DFT results

AuNiBi (F-43m), neutral Bi vacancy, 24-atom cell | r²SCAN | mean radial shift ⟨Δr⟩ of the defect's first neighbours (negative if inward): 0.013 angstrom | displacement d_max of the most displaced host atom: 0.102 angstrom
tetragonal LaMn2BSi2 (No. 123), neutral point defect Si_B, 24-atom supercell | r²SCAN | mean radial shift ⟨Δr⟩ of the defect's first neighbours (negative if inward): 0.126 angstrom | displacement d_max of the most displaced host atom: 0.126 angstrom
rhombohedral Eu3B2O6 (No. 167), neutral point defect V_O, 44-atom supercell | PBEsol | mean radial shift ⟨Δr⟩ of the defect's first neighbours (negative if inward): -0.076 angstrom | displacement d_max of the most displaced host atom: 0.134 angstrom
rhombohedral Mn-Ru-Fe-Al compound MnRuFeAl (No. 160), neutral point defect V_Fe, 32-atom supercell | PBEsol | mean radial shift ⟨Δr⟩ of the defect's first neighbours (negative if inward): -0.060 angstrom | displacement d_max of the most displaced host atom: 0.088 angstrom